BaLa2S2Si2 (10-17) in R-3m, #166 by r²SCAN → work function Φ 2.51 eV
Mo3Ta (010) in Immm, #71 by r²SCAN → work function Φ 4.57 eV
V3W (100) in Pm-3n, #223 by r²SCAN → work function Φ 4.30 eV
InSbTa6 (211) in Pm-3, #200 by GGA-PBEsol → work function Φ 4.07 eV
GeNiTe (010) in Pca2_1, #29, treated as non-magnetic by r²SCAN → work function Φ 4.28 eV
LuP2Ta (11-28) in P6_3/mmc, #194 by r²SCAN → work function Φ 3.51 eV
As2PRu3Ti3 (10-11) in P-62m, #189 by r2SCAN+rVV10 → work function Φ 3.86 eV
Al3Mg (111) in Pm-3m, #221 by r²SCAN → work function Φ 3.90 eV
AuCuHf2Zr2 (001) in P4/mmm, #123 by r²SCAN → work function Φ 4.47 eV
CMo2PrSi2 (112) in P4/mmm, #123 by r²SCAN → work function Φ 3.96 eV
Ge2NdNi (111) in Cmcm, #63, treated as non-magnetic by r²SCAN → work function Φ 4.04 eV
CaLa3Rh4O14 in R-3m, (11-20) surface by r²SCAN → work function Φ 4.55 eV